Simulation summary

At the PBEsol level, the (100) surface of FeRhCu2 (I-4m2) (7.3 Å film) shows a N(E) within ~0.2 eV of EF of 0.862 states/eV per atom, a spin polarization near EF of -40.60 % and a largest atomic spin magnetic moment of 3.122 Bohr magnetons.
According to r2SCAN, InPbCsBr₄Cl₂ (C2) has a hole effective mass (harmonic mean over directions) of 4.435 m_e and an enthalpy of mixing ΔH_mix from the P312 end members CsPbInCl₆ and CsPbInBr₆ of -1.537 meV per atom.